When PbSb2O6-type strontium metaantimonate is calculated with G0W0@r2SCAN, the offset of the lowest direct bandgap above the fundamental bandgap in one-shot GW before excitonic corrections is 0.27 eV.
When TiBa2S4 in Pnma is calculated with G0W0@r2SCAN, the offset of the lowest direct bandgap above the fundamental bandgap in one-shot GW before excitonic corrections is 0.00 eV.
We ran G0W0@r2SCAN on InZn2SbO6 in R3 and found that its offset of the lowest direct bandgap above the fundamental bandgap in one-shot GW before excitonic corrections is 0.00 eV.